Simulation summary

Crystal; Case; Theory; Remark; Effective migration barrier over 10 Å, measured from the lowest site [eV]
Ni interstitial in carbon-doped oxide (SiCOH) with CH3:Si = 2:3; in charge state 0, mean value across supercells; r2SCAN+rVV10 on r2SCAN geometries; "not checked against measurements; the glass is a bond-switching model; a saddle is unconfirmed"; 1.46
single Mo interstitial in H-free a-SiOC containing 9% C; in charge state 0, mean value across supercells; HSE06 on r2SCAN geometries; "not checked against measurements; the glass is a bond-switching model"; 3.12
interstitial Al in amorphous SrTiO₃; in charge state +3, mean value across supercells; DFT (r2SCAN); "not checked against measurements; a learned potential made the glass; a lower path may be missing"; 2.93
an extra K atom in organosilicate glass (SiCOH) with two methyl groups to three Si; charge +1, mean over cells; r2SCAN+rVV10 on r2SCAN geometries; "not checked against measurements; the glass is a bond-switching model"; 0.87
extra aluminum atom in amorphous SiOₓ where x = 1.5; in charge state 0, mean value across supercells; DD-PBE0 on r2SCAN geometries; "not checked against measurements; the glass is a bond-switching model"; 2.33
interstitial Ru in amorphous Ga₂O₃; in charge state +3, mean value across supercells; DFT (r2SCAN); "not checked against measurements; a learned potential made the glass; a saddle is unconfirmed; a lower path may be missing"; 4.54
interstitial Ag in amorphous As₂Se₃; in charge state 0, mean value across supercells; r2SCAN+rVV10 on r2SCAN geometries; "not checked against measurements; a learned potential made the glass; charge or spin leaves the guest in some cells; the guest binds to a flaw of the glass in some cells"; 0.60
interstitial Li in amorphous GeO₂; in charge state +1, mean value across supercells; DD-PBE0 on r2SCAN geometries; "not checked against measurements; a learned potential made the glass"; 0.81
an extra K atom in amorphous Nb2O5; charge +1, mean over cells; HSE06 on r2SCAN geometries; "not checked against measurements; a learned potential made the glass"; 2.49
an extra Li atom in amorphous AlN; charge +1, mean over cells; DFT (r2SCAN); "not checked against measurements; a learned potential made the glass"; 1.99
isolated Co atom dissolved in borosilicate glass (B/Si = 4/15); in charge state 0, mean value across supercells; PBEsol on r2SCAN geometries; "not checked against measurements; the glass is a bond-switching model; an electronic state is unsure"; 1.49
interstitial Ni in amorphous CaMgSi₂O₆; in charge state +1, mean value across supercells; DD-PBE0 on r2SCAN geometries; "not checked against measurements; a learned potential made the glass"; 1.31
an extra Sb atom in porous organosilicate glass (SiCOH) with two methyl groups to three Si; charge 0, mean over cells; HSE06 on r2SCAN geometries; "not checked against measurements; the glass is a bond-switching model; charge or spin leaves the guest in some cells; a saddle is unconfirmed"; 2.32
extra molybdenum atom in amorphous SiOₓ where x = 1.5; in charge state 0, mean value across supercells; PBEsol on r2SCAN geometries; "not checked against measurements; the glass is a bond-switching model; an electronic state is unsure"; 4.43
an extra Al atom in organosilicate glass (SiCOH) with CH2 as a quarter of its bridges; charge 0, mean over cells; DFT (r2SCAN); "not checked against measurements; the glass is a bond-switching model"; 2.35
Si-rich a-SiN:H (13% H) containing one added K atom; in charge state +1, mean value across supercells; r2SCAN+rVV10 on r2SCAN geometries; "not checked against measurements; the glass is a bond-switching model; a lower path may be missing"; 5.98